{"compound": "zinc-blende SZn", "space_group": "F-43m", "system": "point defect Co_Zn, 12.5% Co doping", "method": "HSE06 hybrid DFT", "lattice constant a [Å]": 5.420, "mean distance from the doped site to its 4 nearest neighbours [Å]": 2.335, "change in volume per atom [%]": -0.287}